Computed values

[ωB97X-D3(BJ)] gaseous HfF4(thf)⁻, doublet, anion of: tetrafluoro(tetrahydrofuran)hafnium (remark: the ion is at best metastable): Hirshfeld spin population on the tetrahydrofuran ligand = 0.04